- trifluoroacetylacetone (enol) adsorbed on α-quartz SiO2(0001) with 9.7 geminal silanols per nm², molecular adsorbate, areal density 0.70 nm⁻²: HSE06-D3//r²SCAN+rVV10 (remark: the same calculation in r2SCAN+rVV10 missed its lab check) energy of adsorption, negative when adsorption is favorable -0.59 eV